Simulation summary

r²SCAN+D3(BJ) predicts that C46H54Si2 [P-1, no. 2] (remark: doubtful: the cell isn't fully relaxed) has a hole mass (harmonic mean over directions) of 2.289 m_e. r²SCAN+D3(BJ) gives C6H16O14 [P-1] (at 2 GPa) a hole mass (harmonic mean over directions) of 1.811 m_e. LDA+U gives CsK2MnS4 [I-42m, no. 121] a hole mass (harmonic mean over directions) of 3.098 m_e and a largest spin moment on one atom of 2.717 μB. DFT-PBEsol gives Cu6MoS8Sn [F-43m, no. 216] a hole mass (harmonic mean over directions) of 0.371 m_e. DFT (r2SCAN) gives K2CdCl4 [C2/m] (remark: doubtful) a hole mass (harmonic mean over directions) of 1.414 m_e. LDA (VWN) predicts that Mg2HgCdTe4 [P3m1] has a hole mass (harmonic mean over directions) of 0.149 m_e. HSE06+D3 predicts that C6H9BrN2S2 [C2/c] (remark: doubtful) has a hole mass (harmonic mean over directions) of 6.708 m_e. SOGGA11 predicts that C8H14O4 [P1, no. 1] (at 2 GPa) (remark: doubtful) has a hole mass (harmonic mean over directions) of 4.423 m_e.